Simulation summary

vdW-DF3-opt2 predicts that PdAg$_3$ [Pm$\bar{3}$m, No. 221] has a volume of 16.6 Å3/atom. optPBE-vdW predicts that ordered Mg$_{0.75}$Zn$_{0.25}$Se [Amm2, No. 38] (+2% biaxial strain in the (010) plane) has a strain-induced change in total energy of 4.689 meV per atom and a mean in-plane normal stress in the tension-positive convention of 1.385 GPa. r2SCAN gives Ir$_2$PdGa$_3$ [P4/mmm, No. 123] an electronic DOS in a window of about ±0.4 eV centered on the Fermi energy of 0.243 states/eV per atom. MVS gives Li2TlAsSe4 [I-42m, no. 121] an electron effective mass of 1.32 m_0.